Formula	Symmetry	Functional	D(EF) [per eV per atom]
In5P3Te3	Pmm2	r2SCAN+rVV10	0.005
cubic Laves phase GdPt2	-	r2SCAN meta-GGA	0.48
L12 Mg3In	Pm-3m	r2SCAN meta-GGA	0.37
Ba3Ag3Zn	C2/m	r2SCAN meta-GGA	0.64
PtAuZn6	R-3m	r2SCAN meta-GGA	0.21
La6BiTe5	C2/m	r2SCAN+rVV10	0.62
Pd7InTe2	I4/mmm	r2SCAN meta-GGA	0.46
La2ZnSb4	P-4m2	r2SCAN+rVV10	0.37
Ca2MnNi3Ge4	P-4m2	r2SCAN meta-GGA	0.48
Ni2GaAl4	R-3m	r2SCAN meta-GGA	0.41
Ag2AuSnSe4	I-42m	r2SCAN+rVV10	0.59
TiNi6In	P-6m2	r2SCAN meta-GGA	0.67
LaAu2Ge	P63/mmc	r2SCAN meta-GGA	0.53
Th7Ni3	P63mc	r2SCAN meta-GGA	1.08
Rh3Bi2Te2	P21/c	r2SCAN meta-GGA	0.76
TaVSn	I4mm	r2SCAN meta-GGA	0.39
Sc6Sb3As2Se	C2/m	r2SCAN meta-GGA	0.23
La2Pd6Ge	R-3m	r2SCAN meta-GGA	0.40
YRuPdGe2	I-4m2	r2SCAN meta-GGA	0.48
LaAgGa2	Cmcm	r2SCAN meta-GGA	0.45
Sr2Pt3AuAs4	P-4m2	r2SCAN meta-GGA	0.30
HfTi2Al2	P4/mbm	r2SCAN meta-GGA	0.57
La2PtAg3	Pmm2	r2SCAN meta-GGA	0.75
LaCoSb3	Pbcm	r2SCAN meta-GGA	0.40